compound	space group	system	theory	remark	ballistic conductance for a Fermi level shift of -0.2 eV [G₀]	ballistic conductance for a Fermi level shift of -0.1 eV [G₀]	ballistic conductance for a Fermi level shift of +0.1 eV [G₀]	ballistic conductance for a Fermi level shift of +0.2 eV [G₀]
MoP	No. 187	unsupported nanowire of diameter 0.76 nm with its axis along [0001], made, wire stoichiometry Mo5P5, 10 atoms in the 1D unit cell, temperature 300 K, axial current flow	PBEsol + non-self-consistent spin-orbit coupling on rescaled r²SCAN geometries	not checked against measurements; functionals differ widely on its moments; run without spin, though it may be magnetic	3.85	3.48	2.48	2.56